r2SCAN+rVV10 run on cubic calcium fluoride (Fm3̄m), S_F, 1 in every 32 substituted finished: cell spin magnetic moment = 1 Bohr magnetons, maximum atom-resolved spin moment = 0.603 Bohr magnetons
r2SCAN run on trigonal GaAl₅N₆ (101̄0) surface (P31m), slab thickness = 9.4 Å finished: ionization potential (IP) = 6.00 eV
PBE run on monoclinic MoW₂Ge₃Si₃ (010) surface (Cm), slab thickness = 4.6 Å finished: ⟨dNN⟩ = 2.545 Å, vertical distance between the film's topmost and bottommost nuclei = 3.880 Å, minimum interatomic distance = 2.487 Å
PBEsol run on tetragonal Ni₃Co₄Fe₇ (P4/mmm), Cu_Fe (site 3 of 4), 14.3% Cu substitution finished: density of states within about 0.4 eV of the Fermi energy = 0.919 states/eV per atom, spin polarization near EF = -61.64 %, cell spin magnetic moment = 25.09 Bohr magnetons, maximum atom-resolved spin moment = 2.760 Bohr magnetons
PET-OMAD-S (machine-learned potential) run on tetragonal PdPt (110) surface (I4₁/amd), slab thickness = 5.6 Å finished: surface energy = 2.08 J/m^2
PBE run on InScN₂, film, in (100) orientation,, t_film ≈ 10 Å, surface ∥ parent {110}_cubic (remark: doubtful) finished: electron work function = 3.74 eV
HSE06@PBE run on trigonal zinc silicon nitride (112̄0) surface (P3m1), slab thickness = 6.2 Å finished: calculated minimum direct band gap = 2.642 eV
WC run on Ga4AlP3As2 (Imm2) (remark: doubtful: it includes the strain energy of another functional's geometry) finished: ΔEf = -0.39 eV/atom